## BaUO4 (Pbcm), neutral O vacancy (site 2 of 3), 24-atom cell, from the pure elements
DFT-r2SCAN results
remark: doubtful: it includes the strain energy of another functional's geometry
E_form: 5.12 eV

## Al2Se5 (#12), neutral vacant aluminum site (Va_{Al}), 42-atom host supercell, Se-rich regime
optB88-vdW results
remark: doubtful: it includes the strain energy of another functional's geometry
E_form: 1.92 eV

## MgCaBa3 (#63), neutral calcium-on-barium antisite (Ca_{Ba}) (4-fold site), 30-atom simulation cell, with respect to the elemental phases
DFT-HSE06 results
remark: doubtful: it includes the strain energy of another functional's geometry
E_form: 0.04 eV

## Sr2IrGe (Amm2), neutral Ir interstitial, 32-atom cell, from the pure elements
MACE-MPA-0 (machine-learned potential) results
E_form: 0.99 eV

## BaLaCuO4 (I4mm), neutral Cu vacancy, 35-atom cell, from the pure elements
SevenNet-0 (machine-learned potential) results
E_form: 2.25 eV

## Mo2NbTaP4 (#156), neutral niobium self-interstitial (Nb_{i}), 48-atom simulation cell, with respect to the elemental phases
vdW-DF2 results
remark: doubtful: it includes the strain energy of another functional's geometry
E_form: 8.32 eV

## SnCd3Pb4Se8 (#6), neutral vacant selenium site (Va_{Se}) (site 5 of 8), 32-atom simulation cell, with respect to the elemental phases
DFT-PBEsol results
E_form: 1.78 eV

## Al (P31m), neutral Al vacancy (site 1 of 4), 54-atom cell, from the pure elements
DFT-r2SCAN results
E_form: 0.60 eV